Computed values

F_O defect in a-In-Ga-O (In/Ga = 2/1), O site, d(O–In) = 2.12, 2.15, 2.24, 2.26 Å in the pristine structure | HSE06 (relaxed in HSE06) (remark: a learned potential made the glass; not checked against measurements; one site in one model; one of its charges may have a lower form; it settled at another place or with other bonds; includes a lasting rearrangement of the glass) | transition level below conduction band (+1/-1): -1.31 eV
tetragonal lead titanate, Bi substitutional on Pb | DFT-HSE06 (remark: spin-orbit coupling matters here, and is left out; the host's gap is unsure; this method missed its lab check) | transition level below conduction band (+1/0): 0.35 eV
O on N's site beside O on N's site in free-standing monolayer h-BN | DFT-HSE06 (remark: the conduction band edge is a weakly bound state; such values missed their lab check) | transition level below conduction band (+2/+1): 4.75 eV | transition level below conduction band (+1/0): 3.30 eV
GeSi3 (No. 115), Li substitutional on Ge, alloy with ordered site occupancies | DD-RSH-CAM (remark: a charge may not be stable; this method missed its lab check) | transition level below conduction band (-1/-2): 0.12 eV
Cl on O's site in amorphous In-Ga oxide (In:Ga = 1:5), at an O site originally bonded to Ga at 1.85 Å, Ga at 1.90 Å, Ga at 1.91 Å | HISS (remark: a learned potential made the glass; not checked against measurements; one site in one model; includes a lasting rearrangement of the glass) | transition level below conduction band (+1/-1): -0.33 eV
H interstitial in amorphous In-Mg-O (In:Mg = 5:1), N = 145 atoms, sample 6 | DD-PBE0 (remark: a learned potential made the glass; not checked against measurements) | transition level below conduction band (+1/-1, between each charge's most stable site, counting only the hydride at -1): -1.13 eV | transition level below conduction band (+1/-1, between each charge's most stable site): -0.74 eV
F_O defect in a-Ga-Zn-O (Ga/Zn = 1/2), O site, d(O–Zn) = 1.95, 1.97, 2.00, 2.02 Å in the pristine structure | DFT-r2SCAN (remark: a learned potential made the glass; not checked against measurements; one site in one model; one of its charges may have a lower form; includes a lasting rearrangement of the glass; in a larger cell the conduction band may take its electrons) | transition level below conduction band (+1/-1): -1.17 eV
H interstitial in amorphous In-Si-O (In:Si = 14:1), N = 152 atoms, sample 1 | DFT-HSE06 (remark: a learned potential made the glass; not checked against measurements; the RPA puts such levels lower in energy) | transition level below conduction band (+1/-1, between each charge's most stable site, counting only the hydride at -1): -1.21 eV | transition level below conduction band (+1/-1, between each charge's most stable site): -1.21 eV
oxygen vacancy in amorphous In–Ga–O (In:Ga = 3:1), mean of the values at the individual sites | HISS (remark: a learned potential made the glass; not checked against measurements; leaves out sites that trap nothing, so probably too deep for the whole film; some of its traps are shallow in r2SCAN, and may ionise in a larger cell) | transition level below conduction band (+2/0): -0.16 eV
O interstitial in amorphous Ga-Zn-O (Ga:Zn = 1:1), site adopting a peroxide structure at charge 0, where one O sits 1.92 and 1.93 Å from two Ga and the other 2.04 and 2.13 Å from two Zn | DFT-HSE06 (remark: a learned potential made the glass; not checked against measurements, and a related check on crystals missed; a single hole may be bound too weakly; one site in one model; may include the glass's own relaxation; includes a lasting rearrangement of the glass; a lower form of another sort isn't counted) | transition level below conduction band (-1/-2): 2.08 eV | transition level above valence band (-1/-2): 0.75 eV
H interstitial in amorphous In-Ti-O (In:Ti = 5:1), mean of the values at the individual sites | DD-PBE0 (remark: a learned potential made the glass; not checked against measurements; single trapped electrons weren't searched, and may be lower in hybrids; some of its traps are shallow in r2SCAN, and may ionise in a larger cell) | transition level below conduction band (+1/-1): -0.30 eV | transition level below conduction band (+1/-1, after any downhill hop at each charge): -0.31 eV
an O vacancy in amorphous In-Mg-Zn oxide (In:Mg:Zn = 3:1:2), mean over sites | DFT-r2SCAN (remark: a learned potential made the glass; not checked against measurements; the RPA puts such levels lower in energy; leaves out sites that trap nothing, so probably too deep for the whole film; some of its traps are shallow in r2SCAN, and may ionise in a larger cell) | transition level below conduction band (+2/0): -0.53 eV | transition level below conduction band (+2/0, after any downhill hop at each charge): -0.65 eV | transition level below conduction band (+2/0, with both charges kept at one site): -0.31 eV
O interstitial in amorphous In-Zn-O (In:Zn = 5:1), site whose q = 0 optimized structure is a peroxide, cation distances 2.26 and 2.33 Å (both In) for one O, 2.06 Å (Zn), 2.29 Å (In) and 2.36 Å (In) for the other | HISS (remark: a learned potential made the glass; not checked against measurements, and a related check on crystals missed; a single hole may be bound too weakly; one site in one model; includes a lasting rearrangement of the glass; a lower form of another sort isn't counted) | transition level below conduction band (-1/-2): 1.51 eV | transition level above valence band (-1/-2): 1.13 eV
interstitial O in amorphous InGaZnO4 (cooled at 270 K/ps), at a site where it rests at charge 0 as a peroxide ion, with O bonded to Zn at 2.01 Å, Zn at 2.05 Å, In at 2.34 Å, and O bonded to Zn at 2.06 Å, Ga at 2.14 Å | HSE06 (relaxed in HSE06) (remark: a learned potential made the glass; not checked against measurements, and a related check on crystals missed; the RPA puts such levels lower in energy; one site in one model; includes a lasting rearrangement of the glass) | transition level below conduction band (0/-2): 1.04 eV
interstitial O in amorphous In-Ga-Zn oxide (In:Ga:Zn = 3:1:1), at a site where it rests at charge 0 as a peroxide ion, with O bonded to In at 2.26 Å, In at 2.29 Å, In at 2.31 Å, and O bonded to In at 2.27 Å, In at 2.28 Å | HSE06 (relaxed in HSE06) (remark: a learned potential made the glass; not checked against measurements, and a related check on crystals missed; one site in one model; includes a lasting rearrangement of the glass) | transition level below conduction band (-1/-2): 0.50 eV | transition level above valence band (0/-2): 1.81 eV | transition level above valence band (-1/-2): 1.57 eV
interstitial O in amorphous In-Ga-Zn-O with an In:Ga:Zn atomic ratio of 2:1:1, site whose q = 0 relaxed structure is a peroxide, cation distances 2.01 Å (Ga) and 2.18 Å (In) for one O, 2.20, 2.21 and 2.60 Å (all In) for the other | HISS (remark: a learned potential made the glass; not checked against measurements, and a related check on crystals missed; one site in one model; includes a lasting rearrangement of the glass) | transition level below conduction band (0/-2): 1.34 eV | transition level above valence band (0/-2): 2.04 eV